Formula; Symmetry; Theory; Remark; Hole conductivity effective mass (directional harmonic mean) [m_0]
GeSb4STe6; P-3m1; r²SCAN; doubtful: the gap is so narrow that the bands may be inverted; 0.091